DFT results

## MnRh2Ir (I4/mmm, no. 139)
r²SCAN results
reflectance (450 nm): 69 %
reflectance (550 nm): 68 %
reflectance (633 nm): 70 %
reflectance (650 nm): 70 %

## Y2FeIr3P4 (P-4m2, no. 115)
r²SCAN results
resistivity times mean free path along worst axis: 71.2 ×10⁻¹⁶ Ω m²

## Ca4MgB3N6 (Im-3m, no. 229)
r²SCAN results
colour CIELAB (L*): 33
colour CIELAB (a*): -6
colour CIELAB (b*): -11
colour CIELAB (C*): 12

## La2RhIr (Amm2, no. 38)
r²SCAN results
field gradient Vzz (Rh): 6.59 ×10²¹ V/m²
field gradient's asymmetry (Rh): 0.40

## Sr2AgAu4Al3 (P-4m2, no. 115)
r²SCAN results
calculated band gap: 0.00 eV

## ZnIn2Ga2 (R-3m, no. 166)
r²SCAN results
colour CIELAB (L*): 96
colour CIELAB (a*): 0.00
colour CIELAB (b*): 0.00
colour CIELAB (C*): 0.00

## KTl2UCl8 (P2/m, no. 10)
r2SCAN+rVV10 results
energy above hull: 65 meV/atom
cohesive energy: 3.60 eV/atom
density: 4.11 g/cm³
formation energy with spin-orbit coupling: -1.738 eV/atom

## Tl3Y(PO4)2 (P-3m1, no. 164)
r²SCAN results
electron density of states mass: 1.4 m_e
effective density of conduction states at 300 K: 4.1e+19 per cm³
distance to the next conduction band: 0.66 eV
hole mass: 4.9 m_e
hole density of states mass: 11 m_e
effective density of valence states at 300 K: 9.6e+20 per cm³

## Nb2Mn3Ir (P6_3/mmc, no. 194)
r²SCAN results
plasma frequency: 1.43 eV
rms Fermi velocity: 1.34 ×10⁵ m/s
resistivity times mean free path: 35.5 ×10⁻¹⁶ Ω m²
lowest plasma frequency: 1.39 eV
highest plasma frequency: 1.52 eV
resistivity times mean free path along best axis: 30.9 ×10⁻¹⁶ Ω m²

## C10H18Cl4CoN2O2 (P-1, no. 2)
r2SCAN+rVV10 results
energy of formation: -0.41 eV/atom

## Hf2Cu3Ag (P4mm)
r²SCAN results
plasma frequency: 3.05 eV
rms Fermi velocity: 3.93 ×10⁵ m/s
resistivity times mean free path: 22.7 ×10⁻¹⁶ Ω m²
lowest plasma frequency: 2.45 eV
highest plasma frequency: 3.31 eV
resistivity times mean free path along best axis: 18.7 ×10⁻¹⁶ Ω m²

## FeOTe (Cmmm, no. 65)
r²SCAN results
electrons per atom (filled shells, Fe 3d): 6.1
band centre from the Fermi level (filled shells, Fe 3d): -3.93 eV
electrons per atom (filled shells, O 2p): 5.2
band centre from the Fermi level (filled shells, O 2p): -4.55 eV
electrons per atom (filled shells, Te 5s): 1.9
band centre from the Fermi level (filled shells, Te 5s): -11.76 eV

## MgTiZn6 (P4/mmm, no. 123)
r²SCAN results
colour CIELAB (L*): 82
colour CIELAB (a*): -2
colour CIELAB (b*): -2
colour CIELAB (C*): 3

## LaAg(SeO4)2 (P-1)
r²SCAN results
mean Bader charge (Ag): 0.79 e
mean Bader charge (La): 2.33 e
mean Bader charge (Se): 2.97 e
mean Bader charge (O): -1.13 e

## K5Pu3O12 (P-62m, no. 189)
r²SCAN results
elastic constant (C11): 66.1 GPa
elastic constant (C12): 33.0 GPa
elastic constant (C13): 21.9 GPa
elastic constant (C33): 193 GPa
elastic constant (C44): 24.1 GPa

## Ta6NiGa2 (P-62m, no. 189)
r²SCAN results
reflectance (450 nm): 51 %
reflectance (550 nm): 53 %
reflectance (633 nm): 55 %
reflectance (650 nm): 55 %

## CuAl (I41/amd)
r²SCAN results
remark: metallic, and in good metals electrons carry most of the heat
electronic thermal conductivity by Wiedemann Franz at 300 K: 110 W/(m K)
bulk over shear modulus: 4.59
longitudinal sound speed: 5.35 km/s
transverse sound speed: 2.20 km/s
mean sound speed: 2.49 km/s
Debye temperature: 314 K
minimum lattice thermal conductivity: 0.97 W/(m K)

## Nb3W2Mo2 (P-1, no. 2)
r²SCAN results
unscreened plasma energy of free electrons: 7.27 eV
least unscreened plasma energy over polarisations: 7.04 eV
lowest plasmon: 10.79 eV
plasmonic quality −ε1/ε2 at 633 nm: 0.19
sunlight absorbed by an opaque piece: 32 %
daylight through a 10 nm film: 18 %

## RbTlPbF6 (P312, no. 149)
r²SCAN results
mean Bader charge (Rb): 0.93 e
mean Bader charge (Tl): 1.92 e
mean Bader charge (Pb): 1.62 e
mean Bader charge (F): -0.74 e

## Sr3AgBiO6 (R-3c, no. 167)
r²SCAN results
energy of formation: -2.08 eV/atom

## Tl2NiO4 (Ima2)
HSE06 results
calculated least direct gap: 0.99 eV
calculated band gap with spin-orbit coupling: 0.84 eV

## CaCeFeN3 (P21/m)
r²SCAN results
energy above hull: 97 meV/atom
cohesive energy: 5.16 eV/atom
density: 4.98 g/cm³

## Bi2ZnF11 (Ibam, no. 72)
HSE06 results
calculated band gap: 0.00 eV

## Na5PbO5 (C2/m, no. 12)
r²SCAN results
net spin moment (with spin-orbit coupling): 1.00 μB per formula unit

## TiNb2Rh (P4mm)
r²SCAN results
mean Bader charge (Ti): 1.10 e
mean Bader charge (Nb): 0.15 e
mean Bader charge (Rh): -1.40 e

## Ba2MgB2S6 (R-3m)
r²SCAN results
field gradient Vzz (Ba): 13.5 ×10²¹ V/m²
field gradient's asymmetry (Ba): 0.00
quadrupole coupling size (Ba): 76.8 MHz
highest NQR line (Ba): 38.4 MHz
field gradient Vzz (Mg): 0.022 ×10²¹ V/m²
field gradient's asymmetry (Mg): 0.00

## Pd8AlSb2 (C2/m, no. 12)
r²SCAN results
permittivity at 633 nm (ε1): -5.6
permittivity at 633 nm (ε2): 20

## Rb4ZnBi2 (R-3m, no. 166)
r2SCAN+rVV10 results
volume: 48.4 Å³/atom

## Nb2MnRu (Fm-3m, no. 225)
r²SCAN results
net moment: 0.00 μB/atom

## MnPtCr2O8 (Cmmm, no. 65)
r2SCAN+U results
bulk modulus: 242 GPa

## CoSbSe (P2_13, no. 198)
r²SCAN results
nearest neighbours (Co–Se): 2.45 Å
nearest neighbours (Co–Sb): 2.53 Å

## Sr2CuPtO6 (P2_1/c, no. 14)
r2SCAN+U results
resistivity times mean free path along worst axis: 77.0 ×10⁻¹⁶ Ω m²
spin polarisation of current: -100 %